compound; space group; functional; remark; result
MgIrGa; I4mm; hybrid DFT (HSE06); "doubtful: differences from other cells or methods may come from unequal k-meshes, smearings or other settings; without LO-TO splitting"; highest phonon wavenumber at q = 0 (without LO–TO splitting) 329 cm^-1
Y2In2SeS5; Cm; rVV10; -; volume per atom 26.5 Å³/atom
MgGa; P-6m2; DFT (PBEsol); -; lowest zone-center optical phonon frequency (negative if imaginary) 132.4 cm^-1
BePb3S4; C2/m; PET-OMat-S (machine-learned potential); -; "GH 14.53 GPa; Young's modulus (Voigt–Reuss–Hill average) 36.16 GPa; Poisson's ratio (Voigt–Reuss–Hill average) 0.244; longitudinal sound velocity vl (polycrystalline) 2.722 km/s; transverse wave speed cT in a polycrystalline solid 1.583 km/s; θD from elastic constants 174.0 K"